DFT results

compound	space group	system	functional	remark	²⁷Al C_Q [MHz]	integrated spin magnetization in the atom's Voronoi volume [electrons]
wurtzite AlN	-	Ca–B complex (Ca_Al–B_Al), charge +1, spin 1, about C1 symmetry, nucleus: Al with 4 N at 1.84 to 1.92 Å, 1.88 Å from the atom with the most spin	PBEsol on HSE06 geometries	-	-7.48	0.004
θ-Al2O3	C2/m	Hf on Al's site next to a vacancy of Al, charge +1, spin 3/2, on the Al site with 4 O at a mean 1.77 Å and the Al site with 4 O at a mean 1.77 Å, about Cs symmetry, nucleus: Al with 6 O at 1.87 to 2.00 Å, 1.89 Å from the atom with the most spin, mean of 2 alike	r²SCAN on HSE06 geometries	the ground state is unsure	3.13	-0.006